Calculated properties

Hf2TaN2 (R-3m) by optB86b-vdW => atomic volume 13.3 Å3/atom